{"compound": "Co3Ni2Ir4", "space_group": "C2/m", "method": "r2SCAN", "average volume per atom [Å3/atom]": 12.6}
{"compound": "La-Mg compound La3Mg11", "space_group": "No. 71", "method": "r2SCAN", "average volume per atom [Å3/atom]": 27.4}